{"compound": "RbLiH2Br2Cl2", "space_group": "C2", "method": "PET-MAD-S 1.6 (machine-learned potential)", "bulk modulus [GPa]": 12}
{"compound": "B1 plutonium monoantimonide", "system": "(001) facet, 6.1 Å thick", "method": "mTASK", "density of states within about 0.2 eV of the Fermi energy [states/eV per atom]": 0.765, "spin polarization near EF [%]": 86.64, "highest spin magnetic moment among all atomic sites [μB]": 5.207}
{"compound": "Te3 Ti1 Zr1", "space_group": "P21/m, No. 11", "system": "(010) facet, 7.6 Å thick", "method": "HSE", "remark": "doubtful: it includes the strain energy of another functional's geometry", "surface energy γ [J/m²]": 0.62}
{"compound": "Nb3Se2", "space_group": "I4/mmm", "system": "sheet, 2 layers", "method": "rVV10", "cleavage energy Ecl [J/m²]": 0.50}
{"compound": "Ag6 Al6 Ca1", "space_group": "C2/m, No. 12", "system": "point defect Cd_Ag (site 3 of 3), on 1 of 12 sublattice sites", "method": "GGA-PBEsol", "density of states within about 0.4 eV of the Fermi energy [states/eV per atom]": 0.297}
{"compound": "N1 Sb2 Sr4", "system": "(100) film, ca. 10 Å thick, in the ordered crystal's own setting, outermost Sb sites occupied by Bi", "method": "HSE", "density of states within about 0.2 eV of the Fermi energy [states/eV per atom]": 0.801}
{"compound": "Co1 Fe10 Pd1", "space_group": "C2/m, No. 12", "method": "GGA-PBEsol", "E_form [eV/atom]": 0.04}
{"compound": "Au1 Hf1 Ta1", "space_group": "P4/nmm, No. 129", "system": "(100) facet, 6.9 Å thick", "method": "optB88-vdW", "calculated VBM–CBM gap [eV]": 0.00}
{"compound": "Ag1 Al2 Li1 Se4", "space_group": "I-4, No. 82", "system": "neutral point defect Vac_Al (site 2 of 2), 32-atom cell, chemical potentials of the pure elements", "method": "GGA-PBEsol", "remark": "doubtful", "formation energy E_f [eV]": 4.86}
{"compound": "Ag1 Au4 Cu3 Sn4", "space_group": "C2/m, No. 12", "method": "GGA-PBEsol", "frequency of the lowest Γ-point optical mode (negative values denote imaginary frequencies) [cm^-1]": 20.58}
{"compound": "Al4 Mo2 Sc1", "space_group": "I4/mmm, No. 139", "method": "GGA-PBEsol", "elastic stiffness c33 [GPa]": 313.4, "elastic stiffness c44 [GPa]": 78.45, "VRH Poisson's ratio": 0.239, "longitudinal acoustic velocity (polycrystalline average) [km/s]": 7.269, "polycrystalline transverse sound velocity [km/s]": 4.258, "Debye temperature ΘD from the average sound velocity [K]": 554.3}
{"compound": "In4Al3Sb7", "space_group": "Cm", "system": "neutral In vacancy (site 1 of 4), 42-atom cell", "method": "r²SCAN+rVV10", "remark": "doubtful: the moment doesn't fit the electron count, so bands are partly filled on this k-mesh", "net spin magnetic moment per cell [μB]": 0.556, "highest spin magnetic moment among all atomic sites [μB]": 0.092}
{"compound": "Ag1 Au3 Sr2", "space_group": "Cm, No. 8", "system": "neutral point defect Vac_Ag, 24-atom supercell", "method": "r²SCAN", "average outward relaxation of the first-neighbor shell around the defect [Å]": -0.033, "maximum atomic displacement in the host lattice [Å]": 0.202}
{"compound": "Ti4Cu3PtAl8", "space_group": "I4/mmm", "method": "MACE-MPA-0 (machine-learned potential)", "remark": "doubtful: it relaxed to a cell whose proportions differ from the given one's by over 8%", "polycrystalline transverse sound velocity [km/s]": 3.414, "Debye temperature ΘD from the average sound velocity [K]": 462.6}
{"compound": "Ag1 La1 Mg1 Si2", "space_group": "I-4m2, No. 119", "method": "TM", "remark": "doubtful: it includes the strain energy of another functional's geometry", "E_form [eV/atom]": -0.53}
{"compound": "Ge1 Ni1 Pd1", "space_group": "P4/nmm, No. 129", "system": "point defect As_Ni, on 1 of 8 sublattice sites", "method": "PET-OMat-S (machine-learned potential)", "energy of substitution [eV]": 2.68}